compound	space group	case	theory	result
TiMn2Ga	P4/mmm	-	PBEsol+DMFT	largest lasting magnetic moment of any d shell in the paramagnetic regime 1.364 Bohr magnetons; largest instantaneous d-shell magnetic moment 2.320 Bohr magnetons; m*/m_band 2.878
BeCu2GeTe4	I-4	-	rSCAN	calculated lowest direct band-gap energy E_dir 0.555 eV
Cr3Pd	Pm-3n	-	r2SCAN	formation energy 0.48 eV per atom
ZrAgZn	P-62m	[0001]–[1-100] shear strain: +2.4%	r2SCAN	calculated VBM–CBM gap 0.00 eV